First-principles data

Q: What does LAK on r2SCAN geometries give for an H atom (neighbours Zn at 1.75 Å (which has 3 O), Zn at 1.82 Å (3 O); nearest O at 2.48 and 2.60 Å) at interstitial H (charge 0; as H on metal; nearest metals Zn at 1.7 Å, Zn at 1.8 Å, Ga at 3.1 Å, Zn at 3.4 Å and Ga at 3.6 Å) in amorphous InGaZnO4 of low density (5.53 g/cm³) (remark: a learned potential made the glass; the structure isn't a minimum in HSE06; this form is never the stable one in HSE06)?
A: The local s spin magnetization inside the PAW sphere is 0.143 electrons.